{"compound": "Co3Fe", "space_group": "#225", "method": "r2SCAN", "photon-energy span of the hyperbolic band [eV]": 0.00, "C*": 5, "L*": 79, "CIELAB a*": -3, "yellowness (b*)": 5, "lowest of the three principal plasma energies [eV]": 8.13}
{"compound": "AsGePZn", "space_group": "#24", "method": "r2SCAN", "Debye velocity vD [km s⁻¹]": 3.53, "highest acoustic velocity v_max over all propagation directions [km s⁻¹]": 5.80, "speed of the slowest acoustic mode in its slowest direction [km s⁻¹]": 2.65, "polycrystalline acoustic impedance [MRayl]": 26.1, "Cahill–Watson–Pohl κL,min at T = 300 K [W/m·K]": 0.78}
{"compound": "BaCu2SnS4", "space_group": "P3121", "method": "HSE06", "minimum vertical separation between the two lowest conduction bands near the CBM (HSE06, up to 5 eV) [eV]": 0.71}
{"compound": "AgBi3", "space_group": "#44", "method": "r²SCAN+rVV10, from the Fermi surface", "average Drude plasma frequency [eV]": 5.93}
{"compound": "GdNiAl2", "space_group": "Cmcm", "system": "gap: HSE06, wavelength: 193, period: 100, width: 30, height: 150", "method": "an index that was given by hand", "remark": "with an index that was given by hand", "wire-grid polarizer extinction ratio at 193 nm [dB]": 7.1, "WGP transmission T (λ = 193 nm) [%]": 24, "optical constant n of the film at a wavelength of 193 nm": 0.78, "optical constant k of the film at 193 nm": 1.79}
{"compound": "LaO4Sc2", "space_group": "#63", "method": "r2SCAN", "intrinsic London penetration depth [nm]": 80, "clean-limit coherence length (r2SCAN, with any SOC correction) [nm]": 3967, "r2SCAN λ⟨ω²⟩ with spin-orbit correction where applied [meV²]": 483, "Allen-Dynes logarithmic average frequency ωln (r2SCAN, any SOC correction included) [meV]": 29.7}
{"compound": "In7La3", "space_group": "#65", "method": "r2SCAN", "bulk elastic modulus [GPa]": 48}
{"compound": "W3Si4", "space_group": "I4/mmm", "method": "time-dependent r²SCAN", "TDDFT principal electron energy-loss peak position [eV]": 22.6}